DFT results

Crystal	System	Theory	Remark	Core-level Al 2p3/2 binding energy (from the vacuum level of the adsorbate-free surface, calibrated to one measured line) [eV]
bare α-Al2O3(0001)	surface Al atom (bonded to 3 O, and to Cl of the adsorbate; 0.2 Å above the adsorbate-free surface's top heavy atom) beside intact adsorbed SiCl4, coverage 0.73 per nm²	PBEsol ΔSCF on r2SCAN+rVV10 geometries	its lab check passed, but had no case like this; its calibration, in a metal, may not carry over; at best metastable, as a reacted form is lower	78.66